Calculated properties

* Cu in Fm-3m, step along [010] on the (100) surface, unreconstructed, one layer high, from the vicinal (701) surface with terraces 12.5 Å wide: r²SCAN+rVV10 on rescaled PBEsol geometries (remark: such dipoles came out smaller than the few measured ones) step dipole moment per period (positive if it lowers the work function) 0.106 D
* Li2In in Cmcm, r2SCAN-optimized geometry with lattice parameters c < a < b: LAK ballistic conductance per area (across the (111) plane) 0.507 ×10¹⁵ S/m²
* wurtzite AlN with Ca on 8.33% of the cation sites and Si on 8.33% of the cation sites, (0001) film at +3% biaxial strain, one quasi-random Al40Ca4Si4N48 cell: DFT (PBEsol) (remark: the same calculation in r2SCAN+rVV10 missed its lab check) electromechanical coupling kt² 17.5 %
* CpH adsorbed on Si-terminated TiSi(210) (axes b < c < a): rev-vdW-DF2 (remark: this method missed its lab check) adsorption energy (negative if bound) -0.98 eV, formation energy (against CH4(g) and H2(g)) 5.02 eV